| formula | case | functional | remark | result |
|---|---|---|---|---|
| amorphous In-Ga-Zn-O (In:Ga:Zn = 4:1:1) | O atom (bonded to 2 In and 1 Zn; 3.49 Å from the defect) at interstitial H (charge -1; as H on metal; nearest metals In at 1.8 Å, Zn at 2.0 Å, In at 2.6 Å, Ga at 3.0 Å and Ga at 3.2 Å) | DFT (r2SCAN) | such values missed their lab check; a learned potential made the glass; usually not the lowest form at this charge | NQCC C_Q for ¹⁷O 5.54 MHz; quadrupolar asymmetry 0.32 |
| amorphous In-Ga oxide (In:Ga = 1:2) | Ga atom (with a share of the trapped electrons; neighbours O at 1.86, 1.91 and 2.28 Å; H at 1.79 Å; nearest metal Ga at 2.47 Å; 1.38 Å from the defect) at an O vacancy holding one H (charge -1; as H on metal; the missing O was bonded to 2 Ga; nearest metals Ga at 1.4 Å, Ga at 1.7 Å, Ga at 2.6 Å, In at 2.9 Å and In at 3.5 Å) | HSE06 ΔSCF on r²SCAN geometries | not checked against measurements; a learned potential made the glass; metals trap two of the electrons, and in HSE06 such forms are almost never as stable as charge +1; without the cell's charged background, about 0.2 eV higher per unit of positive charge | Ga 2p core-level shift (CLS) from the mean Ga binding energy in the pristine film -0.61 eV |
| HCOOH* → HCOO* + H* on Mo(321) precovered with 7.2 Cl/nm² | surface cell area 1.11 nm² | harmonic transition-state theory on optB88-vdW//rev-vdW-DF2 | the same calculation in rev-vdW-DF2 missed its lab check on clean surfaces' barriers | log10 of the backward rate constant in site⁻¹ s⁻¹ at 300 °C and unit coverages 4.3 |
| gas-phase dissociative electron attachment e⁻ + SbH2(NEt2) → SbH(NEt2)⁻ + H | - | CCSD(T)//ωB97X-D3(BJ) | not checked against measurements | thermodynamic threshold (T = 0 K) 1.46 eV |